First-principles data

## amorphous InGaZnO4, O atom (bonded to 2 Ga and 1 Zn; 2.93 Å from the defect) at interstitial H (charge -1; as H on metal; nearest metals Ga at 1.6 Å, Zn at 2.0 Å, Ga at 2.8 Å, In at 3.0 Å and Ga at 3.3 Å)
DFT (r2SCAN) results
remark: not checked against measurements; a learned potential made the glass; usually not the lowest form at this charge; includes a lasting rearrangement of the glass; without the cell's charged background, about 0.2 eV higher per unit of positive charge; with the core hole its sign may differ
initial-state O 1s core-level shift (CLS) from the mean O binding energy in the defect-free film: -0.41 eV
initial-state ΔBE(O 1s) vs. the same atom without the defect: -0.19 eV